DFT results

quartz (SiO2) [P3221], B-C pair (B_{Si}–C_{O}), charge -1, spin 1, about C1 symmetry, nucleus: O with 1 B at 1.47 Å and 1 Si at 1.58 Å, 2.48 Å from the atom with the most spin | HSE06 | ¹⁷O principal hyperfine coupling constant (smallest in magnitude) -10.2 MHz | intermediate-magnitude principal value of the ¹⁷O hyperfine tensor -10.9 MHz | ¹⁷O A-tensor eigenvalue of largest magnitude -21.4 MHz | core spin-polarisation contribution to A_iso(¹⁷O) 2.94 MHz
monoclinic HfO2 [P21/c], Ru on Hf's site, charge -1, spin 1/2, about C1 symmetry, nucleus: O with 3 Hf at 2.12 to 2.24 Å and 1 Ru at 2.18 Å, 2.18 Å from the atom with the most spin | HSE06 | ¹⁷O principal hyperfine coupling constant (smallest in magnitude) -5.90 MHz | intermediate-magnitude principal value of the ¹⁷O hyperfine tensor -6.92 MHz | ¹⁷O A-tensor eigenvalue of largest magnitude -17.8 MHz | core spin-polarisation contribution to A_iso(¹⁷O) 1.83 MHz